First-principles data

[harmonic transition-state theory on RPBE//rev-vdW-DF2] reaction TiCp2* + H* → Ti(Cp)* + CpH* on Al-terminated Al3Ti(110) (remark: a bond is so stretched that an adsorbate may be little more than its pieces; a lower path, on which other bonds change too, may exist; the barrier may be far too high, as the path may not begin at the reactant's lowest pose; the path may not begin at the reactant's pose; DFT didn't follow the whole path): log10 of the forward rate constant in s⁻¹ (200 °C, per site at unit coverages) = 5.1, log10 of the forward rate constant in s⁻¹ (300 °C, per site at unit coverages) = 6.4, log10 of the forward rate constant in s⁻¹ (400 °C, per site at unit coverages) = 7.3
[r²SCAN with semicore states] low-density non-crystalline InGaZnO4 (mass density 4.75 g/cm³), In atom (bonded to 4 O at 2.06 to 2.12 Å), pristine, quenched model 8 (remark: such values missed their lab check, which had only other elements; a learned potential made the glass): quadrupole coupling C_Q of ¹¹⁵In = -218 MHz
[LAK on r²SCAN geometries] amorphous indium zinc oxide with an atomic In:Zn ratio of 1:5, O atom (bonded to 1 In and 3 Zn; 2.87 Å from the defect) at an O vacancy (charge 0; the missing O was bonded to 1 In and 3 Zn; nearest metals Zn at 1.6 Å, Zn at 1.7 Å, In at 2.2 Å, Zn at 2.6 Å and Zn at 3.1 Å) (remark: such values missed their lab check; a learned potential made the glass; the sign means little, as η is near 1): quadrupole coupling C_Q of ¹⁷O = 2.56 MHz
[PBEsol] cubic aluminum monophosphide, Mg dopant on an Al site (MgAl), q = -1: on-site force constant of Mg (in any direction) = 7.5 eV/Å²
[B2GP-PLYP-D3(BJ)//ωB97X-D3(BJ)] gas-phase dissociative electron attachment e⁻ + InMe2(NEtMe) → InMe(NEtMe) + CH3⁻ (remark: not checked against measurements): thermochemical threshold energy at 0 K = 2.69 eV
[r²SCAN+rVV10] unsupported (-201) thin film of β-phase (C2/m) Ga2O3 with a thickness of 6 cation layers, indexed with a = 12.2 Å, b = 3.0 Å, c = 5.8 Å, no adsorbates (remark: not checked against measurements; the k-mesh can miss a band edge): electron affinity (from the bulk band edge, mean of both faces) = 5.38 eV
[binary-encounter-Bethe (BEB) theory on Hartree-Fock orbitals with an ωB97M-V threshold] gaseous Ni(CO)3(PMe3), name: tricarbonyl(trimethylphosphine)nickel (remark: not checked against measurements; its ionization threshold is unsure; Hartree-Fock's electronic state may differ from DFT's): total electron-impact ionization cross section at 50 eV = 18.9 Å², total electron-impact ionization cross section at 70 eV = 21.1 Å², total electron-impact ionization cross section at 100 eV = 21.6 Å², total electron-impact ionization cross section at 200 eV = 18.6 Å², total electron-impact ionization cross section at 500 eV = 11.8 Å², total electron-impact ionization cross section at 1000 eV = 7.39 Å²
[LDA] single GeSe sheet adopting the SnS crystal structure, structure relaxed starting from a polar configuration (remark: not checked against measurements): valence band maximum relative to the vacuum above = -4.420 eV, conduction band minimum relative to the vacuum above = -3.613 eV
[r²SCAN-D4//ωB97X-D3(BJ)] gas-phase bond fission of InHF yielding InF + H (remark: not checked against measurements): bond dissociation energy at 0 K = 0.85 eV
[rev-vdW-DF2] an adlayer of dmap on Ni(111), 1.32 nm² cell, dmap: 1-dimethylamino-2-propoxide (remark: a forced packing, past saturation): work function (4.5 per nm²) = 3.41 eV, mean Bader charge per adsorbate (4.5 per nm²) = -0.53 e
[HSE06+rVV10 on r²SCAN+rVV10 geometries] single Hf atom on freestanding pristine monolayer MoS2 in the 1H phase (remark: the same calculation in r2SCAN+rVV10 missed its lab check): energy relative to the free atom (at the transition state for passing through) = -0.64 eV
[HSE06-D3(BJ)//r²SCAN+rVV10] amorphous SiO2 film surface with an areal OH density of 4.1/nm², reaction O-[C4H12NSi]* + HfCpCl3 → O-Hf(C5H5)Cl2* + [C4H12NSi]Cl (HfCpCl3 = trichloro(cyclopentadienyl)hafnium) at a full inhibitor layer of bis(dimethylamino)dimethylsilane (bound by SiMe2(NMe2)2 + H* → SiC4H12N* + C2H7N; 2.1 per nm²), 1.45 nm² supercell (remark: not checked against measurements; one patch of a glass that a learned potential made; the slab has a lower form): transition-state energy (relative to the separated reactants) = 1.62 eV, activation barrier (from the adsorbed state) = 2.49 eV, reaction energy (from the separated reactants to the adsorbed products) = 0.86 eV, reaction energy (from the separated reactants to the separated products) = 0.19 eV